DFT results

* beta-moly disilicide (space group P6222, No. 180), (0001)-oriented surface, thickness t = 6.6 Å: PBEsol WF 4.28 eV [experiment: MoSi2 (I4/mmm): work function = 4.73 eV]